DFT results

## intermetallic Li4RhAg3 (space group R-3m)
GGA-PBEsol results
elastic tensor component C33: 123.2 GPa
elastic tensor component C44: 17.21 GPa
ν_VRH: 0.366
vL (polycrystal): 3.611 km/s
polycrystalline shear wave velocity: 1.661 km/s
Debye temperature from elastic constants: 232.0 K

## Zr3NbCN3 (space group P4/mmm)
HSE results
elastic tensor component C33: 621.5 GPa
elastic tensor component C44: 136.2 GPa
ν_VRH: 0.245
vL (polycrystal): 8.311 km/s
polycrystalline shear wave velocity: 4.829 km/s
Debye temperature from elastic constants: 702.5 K

## Hg3Zn3Se5Te (space group P3m1)
r²SCAN results
elastic tensor component C33: 102.7 GPa
elastic tensor component C44: 15.36 GPa
ν_VRH: 0.344
vL (polycrystal): 3.386 km/s
polycrystalline shear wave velocity: 1.650 km/s
Debye temperature from elastic constants: 183.8 K

## manganese ruthenium zinc carbide Mn2RuZnC (space group P4/mmm)
GGA-PBEsol results
remark: not the ground state
elastic tensor component C33: 527.5 GPa
elastic tensor component C44: 89.60 GPa
maximum site-projected spin moment: 1.918 μB
magnetocrystalline anisotropy per atom (positive favours an easy axis over an easy plane): 0.205 meV/atom
magneto-crystalline anisotropy energy (MAE) per volume (positive values favour an easy axis): 2.869 MJ/m³
orbital magnetic moment μL of the most magnetic species: 0.084 μB

## ruthenium vanadium oxide Ru2VO6 (space group P4_2/mnm), constrained to the Ta2VO6 lattice
r²SCAN results
elastic tensor component C33: 207.5 GPa
elastic tensor component C44: 96.02 GPa
ν_VRH: 0.211
vL (polycrystal): 6.462 km/s
polycrystalline shear wave velocity: 3.909 km/s
Debye temperature from elastic constants: 569.4 K

## Cs2MgSnSe4 (space group I-42m)
r²SCAN results
elastic tensor component C33: 73.84 GPa
elastic tensor component C44: 9.36 GPa
ν_VRH: 0.265
vL (polycrystal): 2.846 km/s
polycrystalline shear wave velocity: 1.609 km/s
Debye temperature from elastic constants: 165.1 K

## Ba2CaSe2F2 (space group P-4m2)
GGA-PBEsol results
elastic tensor component C33: 68.17 GPa
elastic tensor component C44: 19.20 GPa
ν_VRH: 0.317
vL (polycrystal): 3.883 km/s
polycrystalline shear wave velocity: 2.009 km/s
Debye temperature from elastic constants: 225.9 K

## intermetallic TiAg2Al5 (space group I4/mmm)
HSE results
elastic tensor component C33: 106.2 GPa
elastic tensor component C44: 64.10 GPa
ν_VRH: 0.274
vL (polycrystal): 5.751 km/s
polycrystalline shear wave velocity: 3.211 km/s
Debye temperature from elastic constants: 421.0 K

## CaSnCl6 (space group R-3)
HSE results
elastic tensor component C33: 39.80 GPa
elastic tensor component C44: 18.15 GPa
ν_VRH: 0.224
vL (polycrystal): 3.444 km/s
polycrystalline shear wave velocity: 2.054 km/s
Debye temperature from elastic constants: 224.9 K

## Ag2InGaO4 (space group P-3m1)
r²SCAN results
elastic tensor component C33: 378.6 GPa
elastic tensor component C44: 9.81 GPa
ν_VRH: 0.385

## calcium nickel silicide CaNi3Si2 (space group P6/mmm)
GGA-PBEsol results
elastic tensor component C33: 310.7 GPa
elastic tensor component C44: 92.49 GPa
ν_VRH: 0.268
vL (polycrystal): 6.669 km/s
polycrystalline shear wave velocity: 3.754 km/s
Debye temperature from elastic constants: 520.0 K

## intermetallic CaIr2Sn7 (space group I4/mmm)
r²SCAN results
elastic tensor component C33: 110.2 GPa
elastic tensor component C44: 20.05 GPa
ν_VRH: 0.352
vL (polycrystal): 3.631 km/s
polycrystalline shear wave velocity: 1.737 km/s
Debye temperature from elastic constants: 203.2 K